Calculated properties

With HSE06 hybrid DFT, we obtain for Pb substituting for S (site 3 of 3) in TiS3 (space group P21/m) (1 in 24) a theoretical maximum bandgap in the neighbourhood of the Fermi energy of 0.407 eV, a theoretical occupied-unoccupied gap of 0.407 eV, a total magnetization of the cell of 2 μB and a largest on-site spin moment of 0.536 μB. In the lab, undoped TiS3 (P21/m) shows a band gap of 1.3 eV.

With PET-OMat-S (machine-learned potential), we obtain for Ba3CaSr2Fe2O12 (space group P-4) a Γ-point frequency of the computational cell's topmost phonon branch of 599.4 1/cm.

Calculations on a neutral vacancy on the Al sublattice (V_Al) in ordered In0.5Ga0.25Al0.25P (space group Pc, monoclinic) (cell size N_atoms = 32) with r2SCAN meta-GGA (remark: doubtful: the moment doesn't fit the electron count, so bands are partly filled on this k-mesh) yield a total magnetization of the cell of 0.707 μB and a largest on-site spin moment of 0.071 μB.

Calculations on vanadium incorporated on the Ti sublattice (site 3 of 3) in PbTi3O7 (space group P21/m, monoclinic) (1/12 substitution) with DFT (PBEsol) yield a total magnetization of the cell of 1 μB.

Calculations on a 2D sheet of 1T-HfTe2 (1-layer slab) with rev-vdW-DF2 (remark: doubtful) yield a work function of 4.87 eV.

With DFT (PBEsol), we obtain for RaTe (space group Fm-3m, cubic) a longitudinal sound speed in the polycrystalline material of 2.828 km s⁻¹, a v_t (polycrystal) of 1.579 km s⁻¹ and a Debye temperature from elastic constants of 146.5 K.

With SOGGA, we obtain for L11 PdAg (space group R-3m, rhombohedral) a DOS near E_F (about ±0.4 eV) of 0.496 states/eV per atom.

With HSE06 hybrid DFT, we obtain for Ir incorporated on the Ni sublattice (Ir_Ni) in L12 Ni3Fe (1/24 substitution) (remark: doubtful) a total magnetization of the cell of 47.4 μB.

Calculations on a neutral vacancy on the Sr sublattice (V_Sr) in FrSrF3 (space group Pm-3m, cubic) (cell size N_atoms = 35) with r2SCAN meta-GGA yield a mean radial displacement of the defect's first coordination shell (positive outward) of 0.131 Å and a largest displacement of a host atom of 0.460 Å.

With DFT (PBEsol), we obtain for Ge3Se2Te(010) (space group P21/m, monoclinic) (8.1 Å slab) an ionisation energy of 4.69 eV.

Calculations on NiZn2Al6(10-10) (space group P-62m, hexagonal) (6.0 Å slab) with HSE06 hybrid DFT yield a work function of 4.50 eV.

With HSE03, we obtain for VCu3Ru5 (space group Imm2) a DOS near E_F (about ±0.4 eV) of 0.658 states/eV per atom.

Calculations on Ba6Os2N6O (space group R-3, rhombohedral) with r2SCAN meta-GGA yield an E_form of -0.99 eV/atom.

With r2SCAN meta-GGA, we obtain for N incorporated on the O sublattice (N_O) in BaAuO2 (space group P63/mmc, hexagonal) (1/16 substitution) a DOS near E_F (about ±0.4 eV) of 1.104 states/eV per atom.

With WC, we obtain for Ta4In(001) (space group I4/m, tetragonal) (6.9 Å slab) a work function of 3.80 eV.

Calculations on a neutral Zr-on-Al antisite (site 2 of 2) in Hf12ZrAl3 (space group P4/mmm) (32-atom cell, from the pure elements) with PET-MAD-S 1.6 (machine-learned potential) yield a formation energy E_f of 1.72 eV.

With DFT (PBEsol), we obtain for neutral Ge on the Rh site (Ge_Rh) (12-fold site) in SrRh6Ge3Si (space group P-6m2, hexagonal) (cell size N_atoms = 33) a DOS near E_F (about ±0.4 eV) of 0.393 states/eV per atom.

With DFT (PBEsol), we obtain for neutral Si on the Fe site (Si_Fe) in Mn3Fe8Si5 (space group Pm-3m, cubic) (cell size N_atoms = 32) a DOS near E_F (about ±0.4 eV) of 0.652 states/eV per atom, a spin polarisation near the Fermi level of 76.40 %, a total magnetization of the cell of 20 μB and a largest on-site spin moment of 2.526 μB.

With r2SCAN meta-GGA, we obtain for a neutral vacancy on the Cu sublattice (V_Cu) in Cs2Cu3SnF12 (space group R-3m, rhombohedral) (cell size N_atoms = 36) (remark: not the ground state; doubtful: the moment doesn't fit the electron count, so bands are partly filled on this k-mesh) a total magnetization of the cell of 4.279 μB and a largest on-site spin moment of 0.956 μB.

Calculations on ordered Cd0.25Zn0.75S0.75Te0.25 (space group Cm, monoclinic) with HSE06 hybrid DFT yield an E_form of -0.75 eV/atom.

With DFT (PBEsol), we obtain for K incorporated on the Tl sublattice (K_Tl) in TlSn2Br5 (space group Fmmm, orthorhombic) (1/4 substitution) a theoretical maximum bandgap in the neighbourhood of the Fermi energy of 2.201 eV and a theoretical occupied-unoccupied gap of 2.201 eV.

Calculations on ordered LaZnSi0.75Ge0.25 (space group Imm2, orthorhombic) with r2SCAN meta-GGA yield a bulk modulus of 80 GPa.

Calculations on the (001) surface of Sc2Mo2C3 (space group C2/m) (10.3 Å film) with r2SCAN meta-GGA yield a work function of 4.00 eV.

Calculations on P substituting for S (site 7 of 7) in W4S7Te (space group Pm) (1 in 28) with PET-OMAD-S+D3(BJ) (machine-learned potential) yield a substitution energy E_sub of 1.50 eV.